| Formula | Space group | System | Theory | Remark | Result |
|---|---|---|---|---|---|
| triclinic MoO₁₂Se₃Y₂ | No. 2 | substitutional vanadium on the molybdenum site, at the allowed chemical potentials that minimize its formation energy | r²SCAN with HSE06 band edges | - | ΔEf(q = +2) with the Fermi energy at the VBM 0.64 eV; ΔEf(q = 0) with the Fermi energy at the VBM 1.36 eV; ΔEf(q = -1) with the Fermi energy at the VBM 2.63 eV |
| cotunnite HfO₂ | - | substitutional niobium on the hafnium site (Nb_Hf), at the allowed chemical potentials that minimize its formation energy | r²SCAN with HSE06 band edges | further charges may be stable | ΔEf(q = +1) with the Fermi energy at the VBM -2.72 eV; ΔEf(q = 0) with the Fermi energy at the VBM 1.10 eV; ΔEf(q = -1) with the Fermi energy at the VBM 5.33 eV; ΔEf(q = -2) with the Fermi energy at the VBM 10.67 eV; ΔEf(q = -3) with the Fermi energy at the VBM 16.29 eV |
| CdGaON | Pca21 | O on N's site, in equilibrium with the phases into which the crystal would decompose | r²SCAN with HSE06 band edges | further charges may be stable; Its formation energy is below zero at every Fermi level, so either the crystal takes up this defect in bulk, or a competing phase that would limit it isn't listed | ΔEf(q = +1) with the Fermi energy at the VBM -1.94 eV; ΔEf(q = 0) with the Fermi energy at the VBM -0.31 eV |
| monoclinic F₁₃Hf₂Na₅ | No. 12 | substitutional scandium on the hafnium site (Sc_Hf), at the allowed chemical potentials that minimize its formation energy | r²SCAN with HSE06 band edges | further charges may be stable | ΔEf(q = +1) with the Fermi energy at the VBM 1.01 eV; ΔEf(q = 0) with the Fermi energy at the VBM 0.05 eV; ΔEf(q = -1) with the Fermi energy at the VBM 3.53 eV |